Computed values

| Compound | Space group | System | Method | Result |
|---|---|---|---|---|
| Sc4Y3N7 | I4mm | O substitutional on N (site 7 of 7), O doping level: 14.3% | hybrid DFT (HSE06) | computed HOMO-LUMO energy gap ΔEHL 0.000 eV |
| Al6C3N2 | R-3m | - | PBEsol+D3 | computed HOMO-LUMO energy gap ΔEHL 0.000 eV |
| HgZnC4N4S4 | P1 | neutral N vacancy, 28-atom cell | GW (G0W0 from r2SCAN) | computed HOMO-LUMO energy gap ΔEHL 2.026 eV |
| monoclinic Gd2O3 | C2/m | Eu substitutional on Gd (site 2 of 3), 1 of 12 replaced | hybrid DFT (HSE06) | computed HOMO-LUMO energy gap ΔEHL 3.359 eV; cell spin magnetic moment 83 μ_B; largest local magnetic moment (spin contribution) 6.931 μ_B |